Calculated properties

Crystal & Symmetry & System & Method & Tensile surface stress τ averaged over in-plane directions [N/m] \\
\hline
rock-salt magnesium monosulfide & - & (100) face, MgS-terminated, with MgS beneath & r²SCAN & 1.7 \\
La$_{6}$As$_{3}$PS$_{2}$ & C2/m & (001) face, terminated by a half layer of As, with La and S beneath & r2SCAN+rVV10 & 0.2 \\